Relaxed structures from a DFT study of these cases:
- a regular Si-Si bond with added 2 F near the interface of SiO2 on relaxed Si0.25Ge0.75(001)
- a regular Si-Si bond near the interface of SiO2 on relaxed Si0.25Ge0.75(001)

They can include metastable forms and reference structures, such as a clean host or a free molecule. Learned potentials proposed many of the starting structures, and made any amorphous part.

A periodic cell (F2Ge70H4O72Si66, charge +2), relaxed in r2SCAN:
214
Lattice="11.2212 0 0 0 11.2212 0 0.0683 0.5976 30.4881" pbc="T T T"
O 10.541 5.574 0.053
O 0.009 0.368 0.421
Ge 1.613 7.409 0.412
O 3.588 11.122 0.446
Ge 6.677 1.113 0.452
O 5.313 9.243 0.457
F 5.505 5.679 0.63
F 8.605 8.201 0.613
Si 4.373 4.504 0.666
Si 7.522 7.014 0.726
Si 10.124 10.43 0.739
Si 1.059 1.537 0.846
Si 9.683 4.479 0.881
Si 5.861 8.379 1.742
Si 2.809 0.357 1.842
Ge 5.625 2.844 1.88
Ge 2.716 5.767 1.872
Ge 0.096 8.661 1.913
Ge 8.351 0.171 1.993
Ge 11.066 3.037 2.137
Ge 8.46 5.714 2.412
Ge 4.245 7.204 3.196
Ge 7.046 9.838 3.319
Ge 1.574 10.014 3.279
Ge 4.194 1.571 3.363
Ge 1.393 4.401 3.406
Ge 9.685 1.589 3.48
Ge 6.96 4.21 3.477
Ge 9.945 7.287 3.463
Ge 0.036 0.135 4.733
Si 2.916 8.6 4.714
Ge 5.614 11.305 4.737
Si 2.833 2.995 4.773
Ge 5.545 5.762 4.752
Si 8.481 8.619 4.824
Si 8.391 2.96 4.937
Ge 0.041 5.801 4.88
Ge 1.431 1.582 6.126
Ge 7.056 7.162 6.113
Si 4.229 9.948 6.136
Ge 7.007 1.506 6.193
Si 4.189 4.364 6.157
Si 9.821 4.372 6.191
Ge 1.512 7.234 6.151
Si 9.863 9.983 6.159
Ge 5.588 2.968 7.576
Ge 11.236 2.974 7.572
Ge 2.851 5.769 7.595
Ge 8.434 5.762 7.592
Ge 0.035 8.603 7.58
Ge 5.632 8.579 7.551
Ge 8.475 11.348 7.593
Ge 2.844 11.36 7.551
Ge 4.203 1.566 9.005
Ge 9.845 1.569 9.003
Ge 7.044 4.333 9
Ge 1.437 4.353 8.992
Ge 4.24 7.189 8.996
Ge 9.831 7.19 8.994
Ge 1.458 9.97 9.011
Ge 7.054 9.95 8.989
Si 2.838 2.985 10.414
Si 8.468 2.962 10.408
Ge 5.616 5.749 10.422
Ge 11.218 5.737 10.417
Si 2.857 8.578 10.418
Si 8.435 8.583 10.407
Ge 0.03 11.374 10.443
Ge 5.64 11.37 10.422
Si 9.81 9.953 11.749
Ge 1.465 1.604 11.814
Ge 7.082 1.591 11.804
Si 9.826 4.322 11.786
Si 4.209 4.355 11.781
Ge 1.454 7.145 11.77
Ge 7.04 7.181 11.788
Si 4.242 9.953 11.767
Ge 11.181 8.534 13.117
Ge 5.656 3.045 13.191
Ge 11.242 3.002 13.245
Ge 2.824 5.703 13.234
Ge 8.431 5.717 13.169
Ge 5.589 8.567 13.217
Ge 2.91 11.378 13.176
Ge 8.488 11.356 13.21
Ge 1.398 9.948 14.436
Ge 4.34 1.593 14.599
Ge 9.84 7.073 14.576
Ge 7.09 9.91 14.598
Ge 9.848 1.588 14.659
Ge 7.005 4.458 14.702
Ge 4.144 7.176 14.654
Ge 1.447 4.33 14.755
Si 8.508 8.511 15.95
Si 2.67 8.587 15.937
Si 8.436 3.019 16.007
Ge 0.09 11.331 15.978
Ge 5.757 11.356 16.018
Si 2.887 2.858 16.068
Ge 11.241 5.803 16.169
Ge 5.571 5.913 16.168
Si 10.312 9.489 17.123
Ge 3.779 10.355 17.058
Si 2.05 0.845 17.155
Si 7.221 1.542 17.348
Si 0.844 7.825 17.28
Si 4.27 4.289 17.4
Ge 9.911 4.19 17.526
Si 7.065 7.382 17.466
H 10.938 3.139 17.973
O 8.443 0.873 18.244
O 7.752 6.25 18.394
O 3.306 5.089 18.5
O 6.506 8.539 18.493
H 3.993 9.99 18.521
Si 5.558 2.659 18.564
O 9.879 9.901 18.653
O 1.876 0.791 18.807
O 1.044 7.709 18.921
O 4.379 1.598 18.997
Si 8.897 5.504 19.26
Si 9.016 11.072 19.369
Si 2.939 1.587 19.745
O 0.906 5.225 19.657
O 2.291 3.047 19.829
Si 2.397 4.63 19.77
O 9.962 6.622 19.77
O 6.252 3.196 19.918
Si 0.342 6.709 19.992
Si 6.663 9.168 19.99
O 7.703 10.401 20.04
O 10.002 0.622 20.413
O 5.214 9.697 20.512
O 8.177 4.838 20.552
Si 6.721 4.281 21.007
O 5.606 5.451 21.042
O 7.168 8.03 21.045
O 3.186 1.011 21.213
O 3.011 5.117 21.167
O 3.975 7.516 21.279
O 0.685 7.15 21.496
Si 4.242 5.985 21.715
Si 4.419 8.996 21.753
Si 10.558 11.459 21.9
O 10.039 9.937 22.082
O 3.117 9.828 22.2
O 0.941 11.447 22.189
O 6.828 3.507 22.401
Si 2.549 11.339 22.392
Si 6.942 8.018 22.658
O 5.531 8.797 22.945
O 9.869 1.241 22.954
Si 0.521 6.918 23.086
O 6.895 6.505 23.215
O 4.243 5.83 23.324
O 11.045 5.505 23.426
O 8.153 8.718 23.425
Si 9.684 9.174 23.453
O 10.763 8.025 23.708
O 3.094 0.629 23.828
O 1.951 7.01 23.815
Si 6.557 3.047 23.919
O 5.146 2.284 24.073
O 9.702 3.505 24.179
O 7.668 1.944 24.319
Si 9.281 1.97 24.265
Si 3.212 6.276 24.492
Si 10.099 4.98 24.624
Si 7.186 5.923 24.704
O 9.781 10.186 24.669
O 6.62 4.404 24.823
Si 4.087 1.367 24.876
O 8.792 5.899 24.879
O 2.772 4.947 25.292
O 3.92 7.322 25.496
O 9.841 1.318 25.644
O 3.178 2.369 25.759
O 6.514 6.929 25.799
Si 10.295 11.013 25.911
O 4.831 11.565 25.915
O 10.906 4.935 26.02
O 0.688 10.941 26.061
Si 3.203 3.848 26.382
Si 5.171 7.548 26.493
O 5.236 9.124 26.881
O 4.652 4.203 27.021
O 9.646 10.33 27.231
Si 4.553 10.57 27.175
O 2.949 10.46 27.318
Si 1.482 11.073 27.466
O 2.175 3.874 27.612
Si 10.663 4.999 27.601
O 1.387 1.385 27.942
O 4.941 6.703 27.87
O 9.137 5.446 27.955
Si 5.121 5.136 28.246
O 0.463 6.129 28.189
O 10.963 3.547 28.291
Si 1.227 2.895 28.45
O 6.666 4.779 28.564
Si 10.34 9.824 28.591
O 0.707 10.174 28.573
O 5.059 11.141 28.637
O 10.278 8.233 28.866
Si 8.027 5.419 29.127
Si 0.101 7.112 29.42
O 4.227 4.799 29.576
H 7.414 2.31 29.713
O 7.687 6.899 29.739
O 9.614 10.659 29.759
O 1.664 2.918 30.013
O 8.626 4.478 30.334
Si 5.09 11.29 30.261
H 2.774 8.969 30.447

A periodic cell (F2Ge70H4O72Si66), relaxed in r2SCAN:
214
Lattice="11.2212 0 0 0 11.2212 0 0.0683 0.5976 30.4881" pbc="T T T"
O 10.527 5.561 0.055
O 0.011 0.366 0.397
O 3.585 11.139 0.439
Ge 6.68 1.122 0.478
Ge 1.615 7.403 0.458
O 5.296 9.25 0.457
F 5.486 5.692 0.608
F 8.61 8.201 0.612
Si 4.368 4.503 0.686
Si 7.509 7.028 0.749
Si 10.127 10.431 0.756
Si 1.059 1.529 0.858
Si 9.674 4.478 0.921
Si 5.858 8.383 1.741
Si 2.804 0.368 1.845
Ge 5.623 2.852 1.89
Ge 2.723 5.758 1.898
Ge 0.095 8.676 1.926
Ge 8.359 0.166 2.001
Ge 11.071 3.026 2.132
Ge 8.45 5.728 2.417
Ge 4.254 7.213 3.217
Ge 7.036 9.838 3.33
Ge 1.579 10.025 3.301
Ge 4.191 1.571 3.377
Ge 1.386 4.394 3.429
Ge 9.688 1.59 3.499
Ge 6.955 4.219 3.502
Ge 9.945 7.296 3.484
Ge 0.028 0.139 4.735
Si 2.914 8.608 4.712
Ge 5.614 11.307 4.732
Si 2.829 2.996 4.775
Ge 5.542 5.754 4.757
Si 8.482 8.621 4.82
Si 8.394 2.964 4.93
Ge 0.038 5.806 4.876
Ge 1.427 1.584 6.137
Ge 7.054 7.166 6.122
Si 4.226 9.954 6.146
Ge 7.008 1.513 6.198
Si 4.18 4.366 6.175
Si 9.818 4.377 6.203
Ge 1.511 7.236 6.162
Si 9.856 9.984 6.172
Ge 5.63 8.584 7.535
Ge 2.84 11.361 7.541
Ge 5.59 2.966 7.56
Ge 11.231 2.98 7.561
Ge 2.842 5.773 7.585
Ge 8.434 5.763 7.581
Ge 0.032 8.602 7.566
Ge 8.472 11.357 7.581
Ge 4.199 1.573 9.003
Ge 9.843 1.574 9.005
Ge 7.04 4.336 9
Ge 1.429 4.358 8.996
Ge 4.237 7.194 8.995
Ge 9.826 7.195 8.997
Ge 1.451 9.973 9.011
Ge 7.052 9.955 8.987
Si 2.835 2.99 10.392
Si 8.466 2.969 10.388
Ge 11.209 5.738 10.4
Ge 5.612 5.751 10.398
Si 2.856 8.582 10.397
Si 8.432 8.589 10.387
Ge 0.025 11.375 10.426
Ge 5.634 11.373 10.399
Si 9.803 9.957 11.743
Ge 1.463 1.61 11.803
Ge 7.079 1.595 11.79
Si 9.819 4.326 11.78
Si 4.204 4.361 11.77
Ge 1.447 7.151 11.759
Ge 7.035 7.184 11.775
Si 4.238 9.96 11.759
Ge 8.425 5.723 13.146
Ge 11.177 8.539 13.092
Ge 5.651 3.049 13.162
Ge 11.239 3.005 13.22
Ge 2.821 5.71 13.208
Ge 5.587 8.57 13.191
Ge 2.905 11.383 13.154
Ge 8.481 11.361 13.186
Ge 1.39 9.953 14.421
Ge 4.337 1.602 14.581
Ge 9.841 1.595 14.637
Ge 9.834 7.081 14.56
Ge 4.14 7.181 14.636
Ge 7.083 9.916 14.583
Ge 1.444 4.336 14.732
Ge 6.998 4.46 14.68
Si 8.504 8.519 15.935
Si 2.663 8.589 15.919
Si 2.88 2.865 16.049
Si 8.427 3.018 15.984
Ge 0.083 11.341 15.959
Ge 5.753 11.363 15.999
Ge 11.242 5.811 16.142
Ge 5.568 5.918 16.146
Ge 3.77 10.362 17.036
Si 2.041 0.854 17.135
Si 10.312 9.497 17.106
Si 7.216 1.546 17.333
Si 0.84 7.827 17.264
Si 4.269 4.29 17.38
Si 7.062 7.384 17.445
Ge 9.905 4.198 17.491
H 10.925 3.152 17.966
O 8.43 0.885 18.257
O 7.746 6.265 18.399
Si 5.554 2.663 18.543
O 3.314 5.082 18.504
O 6.501 8.537 18.49
H 3.976 10.003 18.504
O 9.884 9.912 18.646
O 1.869 0.802 18.796
O 1.036 7.705 18.915
O 4.38 1.599 18.989
Si 8.895 5.496 19.235
Si 9.016 11.076 19.36
Si 2.941 1.584 19.73
O 0.91 5.217 19.659
Si 2.402 4.627 19.766
O 9.959 6.606 19.777
O 2.297 3.045 19.855
O 6.226 3.195 19.919
Si 0.339 6.7 19.98
Si 6.666 9.165 19.979
O 7.713 10.392 20.045
O 9.997 0.622 20.419
O 8.173 4.828 20.533
O 5.222 9.701 20.516
Si 6.718 4.278 20.992
O 5.61 5.454 21.05
O 7.164 8.028 21.044
O 3.189 0.998 21.198
O 3.01 5.125 21.167
O 3.979 7.52 21.283
O 0.682 7.136 21.492
Si 4.243 5.987 21.714
Si 4.425 9 21.753
Si 10.561 11.46 21.9
O 10.046 9.938 22.088
O 3.123 9.828 22.209
O 0.944 11.449 22.19
O 6.836 3.509 22.393
Si 2.554 11.342 22.387
Si 6.943 8.017 22.654
O 5.535 8.8 22.948
O 9.879 1.241 22.963
Si 0.519 6.907 23.081
O 6.896 6.507 23.216
O 4.241 5.833 23.324
O 11.046 5.496 23.437
O 8.154 8.72 23.42
Si 9.686 9.17 23.454
O 10.758 8.013 23.701
O 3.099 0.639 23.823
O 1.948 7.007 23.813
Si 6.561 3.049 23.909
O 5.155 2.277 24.062
O 9.717 3.499 24.209
O 7.674 1.948 24.314
Si 9.288 1.965 24.277
Si 3.211 6.278 24.495
Si 10.103 4.981 24.645
Si 7.182 5.925 24.707
O 9.783 10.173 24.676
O 6.617 4.404 24.816
Si 4.094 1.371 24.877
O 8.788 5.894 24.877
O 2.776 4.952 25.296
O 3.919 7.33 25.492
O 9.831 1.299 25.653
O 3.192 2.383 25.752
O 6.507 6.932 25.795
Si 10.294 10.995 25.925
O 4.836 11.568 25.915
O 10.905 4.96 26.039
O 0.687 10.932 26.058
Si 3.208 3.856 26.395
Si 5.166 7.552 26.5
O 5.233 9.131 26.875
O 4.655 4.216 27.029
O 9.65 10.31 27.239
Si 4.556 10.58 27.188
O 2.949 10.469 27.304
Si 1.481 11.076 27.467
O 2.172 3.872 27.612
Si 10.662 5.012 27.628
O 1.382 1.394 27.913
O 4.931 6.707 27.87
O 9.134 5.451 27.969
O 0.471 6.131 28.21
O 10.962 3.546 28.285
Si 5.121 5.142 28.269
Si 1.224 2.895 28.459
O 6.67 4.797 28.563
Si 10.345 9.817 28.613
O 0.712 10.178 28.57
O 5.06 11.15 28.64
O 10.295 8.227 28.872
Si 8.028 5.431 29.157
Si 0.113 7.109 29.458
O 4.222 4.798 29.583
H 7.404 2.303 29.722
O 7.681 6.912 29.75
O 9.616 10.66 29.764
O 1.668 2.905 30.01
Si 5.093 11.306 30.279
O 8.62 4.481 30.35
H 2.769 8.952 30.447

A periodic cell (F2Ge70H4O72Si66, charge +1, net moment 1 μB), relaxed in r2SCAN:
214
Lattice="11.2212 0 0 0 11.2212 0 0.0683 0.5976 30.4881" pbc="T T T"
O 10.526 5.563 0.046
O 0.002 0.363 0.402
Ge 1.605 7.401 0.426
O 5.296 9.243 0.449
O 3.577 11.126 0.434
Ge 6.67 1.112 0.456
F 5.488 5.68 0.611
F 8.596 8.199 0.604
Si 4.362 4.499 0.667
Si 7.507 7.017 0.728
Si 10.117 10.426 0.739
Si 1.05 1.53 0.844
Si 9.669 4.475 0.892
Si 5.85 8.376 1.734
Si 2.798 0.358 1.835
Ge 5.615 2.843 1.876
Ge 2.71 5.757 1.876
Ge 0.087 8.663 1.911
Ge 8.346 0.163 1.987
Ge 11.058 3.027 2.127
Ge 8.446 5.717 2.406
Ge 4.239 7.203 3.198
Ge 7.033 9.833 3.316
Ge 1.567 10.015 3.28
Ge 4.184 1.566 3.361
Ge 1.381 4.392 3.409
Ge 9.676 1.584 3.481
Ge 6.947 4.211 3.479
Ge 9.936 7.287 3.464
Ge 0.023 0.132 4.726
Ge 5.534 5.753 4.746
Si 2.905 8.599 4.705
Ge 5.604 11.301 4.726
Si 2.822 2.991 4.765
Si 8.472 8.615 4.814
Si 8.382 2.957 4.925
Ge 0.03 5.798 4.87
Ge 1.42 1.579 6.123
Ge 1.501 7.231 6.148
Ge 7.046 7.159 6.109
Si 4.218 9.945 6.132
Ge 6.998 1.504 6.187
Si 4.175 4.36 6.157
Si 9.809 4.37 6.189
Si 9.85 9.979 6.157
Ge 5.621 8.576 7.535
Ge 2.833 11.356 7.538
Ge 5.579 2.962 7.56
Ge 11.223 2.971 7.558
Ge 2.837 5.766 7.582
Ge 8.424 5.758 7.579
Ge 0.023 8.598 7.565
Ge 8.464 11.348 7.579
Ge 4.191 1.564 8.996
Ge 9.834 1.567 8.996
Ge 7.032 4.329 8.992
Ge 1.423 4.351 8.986
Ge 4.229 7.187 8.988
Ge 9.818 7.188 8.987
Ge 7.042 9.948 8.98
Ge 1.445 9.967 9.004
Si 2.827 2.982 10.394
Si 8.457 2.96 10.389
Ge 5.604 5.745 10.402
Ge 11.204 5.732 10.4
Si 2.847 8.575 10.4
Si 8.423 8.581 10.388
Ge 5.627 11.367 10.402
Ge 11.239 11.369 10.426
Si 9.796 9.95 11.738
Ge 1.454 1.603 11.8
Ge 7.071 1.588 11.789
Si 9.812 4.319 11.775
Si 4.196 4.353 11.767
Ge 1.44 7.143 11.757
Ge 7.027 7.177 11.773
Si 4.23 9.952 11.755
Ge 8.418 5.715 13.148
Ge 11.169 8.531 13.095
Ge 5.644 3.042 13.167
Ge 11.231 2.999 13.223
Ge 2.813 5.702 13.211
Ge 5.578 8.563 13.195
Ge 2.898 11.376 13.156
Ge 8.474 11.354 13.189
Ge 1.384 9.946 14.419
Ge 4.329 1.593 14.581
Ge 9.835 1.587 14.639
Ge 9.827 7.072 14.559
Ge 4.132 7.173 14.636
Ge 7.077 9.908 14.582
Ge 1.436 4.329 14.734
Ge 6.991 4.454 14.682
Si 8.496 8.51 15.932
Si 2.657 8.583 15.918
Si 2.875 2.857 16.049
Si 8.422 3.014 15.985
Ge 0.077 11.331 15.959
Ge 5.746 11.355 15.999
Ge 11.232 5.802 16.145
Ge 5.56 5.911 16.147
Ge 3.765 10.354 17.036
Si 2.036 0.845 17.134
Si 10.303 9.488 17.104
Si 7.209 1.54 17.331
Si 0.833 7.821 17.262
Si 4.261 4.284 17.38
Si 7.054 7.378 17.445
Ge 9.899 4.189 17.498
H 10.922 3.141 17.959
O 8.427 0.874 18.24
O 7.741 6.253 18.387
Si 5.547 2.657 18.544
O 3.301 5.08 18.492
O 6.495 8.533 18.482
H 3.975 9.992 18.502
O 9.873 9.902 18.64
O 1.863 0.793 18.791
O 1.031 7.702 18.907
O 4.371 1.594 18.982
Si 8.887 5.495 19.237
Si 9.007 11.069 19.354
O 0.899 5.216 19.648
Si 2.932 1.581 19.727
O 2.286 3.041 19.833
Si 2.391 4.624 19.758
O 9.951 6.609 19.764
O 6.23 3.191 19.909
Si 0.332 6.7 19.975
Si 6.656 9.162 19.974
O 7.7 10.391 20.033
O 9.99 0.618 20.405
O 8.166 4.828 20.533
O 5.209 9.695 20.504
Si 6.711 4.275 20.989
O 5.599 5.448 21.036
O 7.157 8.024 21.035
O 3.18 1 21.195
O 3.002 5.118 21.157
O 3.969 7.514 21.274
O 0.675 7.138 21.484
Si 4.234 5.981 21.705
Si 4.414 8.995 21.744
Si 10.551 11.456 21.89
O 10.036 9.934 22.075
O 3.112 9.823 22.195
O 0.935 11.445 22.179
O 6.822 3.504 22.387
Si 2.543 11.337 22.379
Si 6.934 8.014 22.647
O 9.866 1.237 22.948
O 5.525 8.796 22.937
Si 0.512 6.908 23.073
O 6.886 6.503 23.207
O 4.233 5.825 23.315
O 11.038 5.496 23.422
O 8.146 8.715 23.412
Si 9.678 9.168 23.444
O 10.754 8.015 23.695
O 3.089 0.63 23.815
O 1.942 7.004 23.804
Si 6.551 3.044 23.904
O 5.142 2.277 24.06
O 9.701 3.498 24.184
O 7.662 1.942 24.305
Si 9.276 1.963 24.261
Si 3.203 6.272 24.484
Si 10.093 4.976 24.625
Si 7.176 5.92 24.697
O 9.775 10.175 24.663
O 6.611 4.4 24.81
Si 4.082 1.365 24.867
O 8.782 5.893 24.868
O 2.766 4.946 25.287
O 3.913 7.322 25.483
O 9.827 1.304 25.639
O 3.175 2.372 25.746
O 6.503 6.926 25.79
Si 10.286 11.001 25.909
O 4.824 11.562 25.906
O 10.896 4.942 26.021
O 0.679 10.935 26.051
Si 3.197 3.848 26.38
Si 5.16 7.545 26.487
O 5.226 9.122 26.87
O 4.645 4.204 27.016
O 9.64 10.316 27.225
Si 4.546 10.57 27.172
O 2.94 10.457 27.303
Si 1.474 11.07 27.458
O 2.166 3.868 27.604
Si 10.654 5 27.606
O 1.379 1.385 27.922
O 4.926 6.699 27.86
O 9.127 5.443 27.954
Si 5.112 5.134 28.248
O 0.458 6.125 28.191
O 10.955 3.541 28.279
Si 1.218 2.891 28.447
O 6.659 4.784 28.554
Si 10.334 9.816 28.592
O 0.701 10.17 28.562
O 5.05 11.141 28.63
O 10.277 8.226 28.86
Si 8.018 5.42 29.133
Si 0.098 7.106 29.43
O 4.216 4.794 29.57
H 7.4 2.303 29.709
O 7.676 6.901 29.736
O 9.607 10.656 29.752
O 1.657 2.909 30.004
O 8.614 4.475 30.334
Si 5.083 11.293 30.261
H 2.763 8.956 30.439

A periodic cell (F2Ge70H4O72Si66, charge +2), relaxed in r2SCAN:
214
Lattice="11.2212 0 0 0 11.2212 0 0.0683 0.5976 30.4881" pbc="T T T"
H 2.697 8.414 0.044
O 10.541 5.609 0.122
O 3.586 11.074 0.45
Ge 6.677 1.085 0.471
F 3.029 3.023 0.479
Ge 1.657 7.39 0.487
O 5.334 9.214 0.456
F 8.485 8.154 0.582
O 11.141 0.189 0.714
Si 4.106 4.193 0.711
Si 0.966 1.411 0.78
Si 7.454 6.938 0.787
Si 10.022 10.258 0.846
Si 9.707 4.452 0.888
Si 2.781 0.346 1.81
Si 5.798 8.335 1.766
Ge 5.708 2.873 1.915
Ge 2.803 5.788 1.941
Ge 8.292 0.107 2.047
Ge 0.081 8.56 1.988
Ge 11.105 3 2.103
Ge 8.467 5.658 2.432
Ge 4.194 1.562 3.333
Ge 4.244 7.209 3.28
Ge 1.56 9.996 3.283
Ge 1.41 4.377 3.402
Ge 7 9.78 3.361
Ge 9.691 1.564 3.461
Ge 6.98 4.193 3.542
Ge 9.931 7.221 3.518
Ge 0.026 0.113 4.738
Ge 5.573 11.28 4.747
Si 2.835 2.965 4.775
Ge 5.552 5.743 4.798
Si 2.886 8.6 4.753
Ge 0.044 5.74 4.909
Si 8.466 8.578 4.853
Si 8.412 2.915 4.959
Ge 1.423 1.56 6.132
Ge 6.997 1.472 6.195
Si 4.176 4.338 6.173
Si 9.821 4.332 6.226
Ge 7.051 7.14 6.159
Ge 1.496 7.207 6.17
Si 4.204 9.937 6.17
Si 9.852 9.963 6.167
Ge 0.018 2.944 7.596
Ge 5.586 2.944 7.584
Ge 2.842 5.748 7.612
Ge 8.434 5.735 7.619
Ge 0.021 8.583 7.593
Ge 5.619 8.566 7.574
Ge 8.464 11.324 7.605
Ge 2.827 11.35 7.576
Ge 9.833 1.549 9.017
Ge 4.192 1.556 9.02
Ge 1.428 4.338 9.011
Ge 7.033 4.313 9.015
Ge 4.226 7.175 9.013
Ge 9.821 7.177 9.013
Ge 7.042 9.937 9.007
Ge 1.441 9.955 9.026
Si 8.462 2.949 10.421
Si 2.832 2.975 10.43
Ge 5.607 5.735 10.435
Ge 11.21 5.726 10.433
Si 2.846 8.567 10.432
Si 8.425 8.571 10.423
Ge 5.631 11.362 10.436
Ge 11.238 11.359 10.46
Ge 1.453 1.597 11.825
Ge 7.071 1.586 11.816
Si 4.197 4.348 11.796
Si 9.815 4.315 11.8
Ge 1.443 7.139 11.782
Ge 7.027 7.171 11.799
Si 4.229 9.949 11.778
Si 9.795 9.946 11.765
Ge 11.173 8.532 13.126
Ge 5.647 3.041 13.203
Ge 2.812 5.7 13.245
Ge 8.419 5.711 13.182
Ge 5.578 8.563 13.224
Ge 2.901 11.378 13.188
Ge 8.477 11.358 13.221
Ge 11.235 2.999 13.259
Ge 1.384 9.954 14.442
Ge 4.329 1.595 14.614
Ge 9.832 7.074 14.579
Ge 7.076 9.915 14.6
Ge 9.836 1.592 14.672
Ge 6.99 4.454 14.715
Ge 4.128 7.178 14.658
Ge 1.439 4.33 14.77
Si 8.505 8.524 15.941
Si 2.659 8.595 15.937
Si 8.424 3.022 16.023
Ge 0.082 11.339 15.99
Ge 5.746 11.354 16.03
Si 2.886 2.865 16.088
Ge 11.229 5.806 16.174
Ge 5.554 5.916 16.17
Si 10.3 9.501 17.135
Ge 3.762 10.361 17.065
Si 2.041 0.855 17.17
Si 0.833 7.835 17.271
Si 7.208 1.542 17.359
Si 4.262 4.303 17.43
Si 7.045 7.407 17.431
Ge 9.889 4.211 17.54
H 10.907 3.162 18.008
O 8.421 0.879 18.271
O 7.739 6.301 18.384
O 6.462 8.585 18.423
O 3.281 5.093 18.52
H 3.966 9.997 18.529
Si 5.56 2.669 18.583
O 9.872 9.917 18.666
O 1.869 0.804 18.823
O 1.047 7.725 18.908
O 4.364 1.628 19.013
Si 8.876 5.555 19.254
Si 8.998 11.075 19.392
O 0.869 5.247 19.657
Si 2.926 1.606 19.763
Si 2.357 4.644 19.785
O 9.948 6.669 19.765
O 2.26 3.059 19.856
O 6.306 3.158 19.93
Si 6.618 9.17 19.936
Si 0.33 6.743 19.985
O 7.683 10.381 20.043
O 9.971 0.629 20.446
O 8.147 4.903 20.545
O 5.173 9.691 20.48
O 7.097 7.975 20.936
Si 6.723 4.278 21.009
O 5.527 5.365 21.034
O 3.195 1.028 21.226
O 2.937 5.152 21.187
O 3.982 7.507 21.337
O 0.686 7.221 21.475
Si 4.205 5.958 21.744
Si 4.421 9.005 21.759
Si 10.565 11.486 21.928
O 10.054 9.968 22.124
O 3.14 9.852 22.237
O 0.952 11.468 22.191
O 6.92 3.526 22.407
Si 2.558 11.364 22.413
Si 6.926 7.957 22.552
O 5.581 8.821 22.906
O 9.903 1.273 22.996
O 6.812 6.445 23.099
Si 0.536 6.956 23.061
O 11.034 5.536 23.326
O 8.206 8.544 23.273
O 4.198 5.763 23.35
Si 9.667 9.139 23.442
O 10.816 8.068 23.738
O 1.959 7.021 23.802
O 3.086 0.68 23.85
Si 6.601 3.067 23.917
O 5.241 2.211 23.986
Si 9.392 1.985 24.353
O 7.783 2.087 24.404
O 9.995 3.463 24.393
Si 3.214 6.316 24.515
Si 10.156 5.035 24.585
Si 7.147 5.918 24.601
O 8.747 5.805 24.714
O 9.527 10.096 24.703
Si 4.124 1.433 24.85
O 6.514 4.434 24.809
O 3.975 7.416 25.419
O 2.764 5.088 25.452
O 9.892 1.201 25.68
O 3.287 2.531 25.676
O 6.574 7.021 25.651
O 0.605 10.602 25.95
Si 10.217 10.859 25.904
O 4.832 11.662 25.937
O 10.941 5.337 25.963
Si 5.253 7.644 26.379
Si 3.222 3.924 26.462
O 5.299 9.214 26.78
Si 4.548 10.607 27.138
O 4.622 4.28 27.182
O 2.938 10.442 27.216
O 9.607 10.26 27.279
Si 1.437 10.986 27.291
O 1.25 1.358 27.454
Si 10.696 5.121 27.53
O 2.177 3.783 27.669
O 5.108 6.814 27.765
O 10.868 3.551 27.934
O 9.208 5.614 27.98
Si 1.051 2.769 28.192
Si 5.264 5.287 28.253
O 0.559 6.069 28.297
O 6.786 4.761 28.413
Si 10.37 9.811 28.623
O 0.714 10.258 28.555
O 5.014 11.118 28.636
O 10.377 8.219 28.897
Si 8.077 5.407 29.11
Si 0.167 7.09 29.488
H 7.462 2.264 29.749
O 4.575 5.272 29.721
O 1.222 2.519 29.76
O 7.523 6.781 29.827
O 9.617 10.592 29.807
O 8.706 4.446 30.281
Si 5.084 11.261 30.259
